At the LAK on r2SCAN geometries level, InP (F-43m) with C on 3.12% of the In sites (6.1×10²⁰ cm⁻³) (periodic array of neutral dopants, at the undoped r2SCAN+rVV10 lattice, site symmetry 3m, no spin-orbit coupling) (remark: not checked against measurements; another form is close in energy, and other methods may prefer it) shows a theoretical mean energy of the majority-spin C p level in the gap (above the valence band edge) of 0.35 eV, a theoretical bottom of the majority-spin C p level in the gap (above the valence band edge) of 0.30 eV, a theoretical top of the majority-spin C p level in the gap (above the valence band edge) of 0.37 eV, a filling of the majority-spin C p level in the gap of 100 % and a share on C of the majority-spin C p level in the gap of 28 %.